First-principles data

scalar-relativistic PBE0 gives a free pair of neutral boron and rubidium atoms (lowest-energy state found, with respect to the isolated atoms) (remark: not checked against measurements) an interaction energy (0.4 Å apart) of 810.1 eV, an interaction energy (0.45 Å apart) of 589.3 eV, an interaction energy (0.5 Å apart) of 439.0 eV, an interaction energy (0.6 Å apart) of 260.7 eV, an interaction energy (0.7 Å apart) of 165.3 eV and an interaction energy (0.8 Å apart) of 107.4 eV.
HSE06 hybrid DFT gives a substitutional nitrogen impurity (N_O) in amorphous In-Ga-Zn-O of composition In:Ga:Zn = 2:1:2 (where the host O had one 1.90 Å bond to Ga and two bonds to In of 2.04 and 2.11 Å) (remark: a learned potential made the glass; not checked against measurements, and a related check on crystals missed; a single hole may be bound too weakly; one site in one model) a transition level below conduction band (+1/0) of 0.67 eV, a transition level below conduction band (0/-1) of 1.22 eV, a transition level above valence band (+1/0) of 1.57 eV and a transition level above valence band (0/-1) of 1.01 eV.